First-principles data

| Formula | Symmetry | Method | Remark | Alloy formation enthalpy from the I4 parent compounds MoOCl<sub>4</sub> and MoOI<sub>4</sub> [meV per atom] |
|---|---|---|---|---|
| MoOI3Cl | Cm | rev-vdW-DF2 | doubtful: the cell and its end members may not have kept one structure | 5.625 |